First-principles data

Within SOGGA, La2S2Po (P-3m1) is found to have a G_Hill of 24.34 GPa, a Young's modulus E in the Hill approximation of 64.00 GPa, an elastic constant C11 of 87.22 GPa and an elastic constant C12 of 52.09 GPa.